DFT results

Crystal & Symmetry & Case & Theory & Vacuum work function [eV] \\
\hline
Mg3Ni2Al9 & Immm & (112) surface, no spin & r2SCAN+rVV10 & 4.01 \\
Pt2Al & No. 51 & (001) facet & r2SCAN & 4.69 \\
Hg2In2Te & No. 166 & (01-15) facet & r2SCAN+rVV10 & 4.10 \\
Eu3H & P63/mcm & (11-21) surface & r2SCAN & 2.82 \\
Hf2AgN & Cmcm & (001) surface & r2SCAN & 3.75 \\
PdAu3 & No. 139 & (112) facet & r2SCAN & 5.20 \\
Ho2Ir3Ga9 & No. 63 & (010) facet & r2SCAN & 3.76 \\
Mg6Cu2In & Immm & (111) surface & LDA & 3.99 \\